Calculated properties

gaseous Rh(CH2CHCH2)2(NH2NH); ωB97X-D3(BJ); μ 2.15 D
Ir(CH2CHCH2)2* → Ir(CH2CHCH2)* + CH2CHCH2* on Ir(111); r²SCAN+rVV10//rev-vdW-DF2 (remark: the same calculation in rev-vdW-DF2 missed its lab check; the saddle is mainly another motion than the bond's breaking); intrinsic activation energy of the surface step, from the adsorbed reactant 0.66 eV